Simulation summary

Task: estimate the PBE result for CoFe<sub>4</sub>Ni<sub>4</sub>Pt [Pm, #6] ((001) biaxial strain, ε = +4.5%).
Answer: electronic DOS in a window of about ±0.2 eV centered on the Fermi energy 0.982 states/eV per atom, spin polarization ratio near the Fermi energy -63.58 %, largest atomic spin magnetic moment 2.888 μ_B, elastic strain energy 48.21 meV/atom and mean in-plane normal stress in the tension-positive convention 12.58 GPa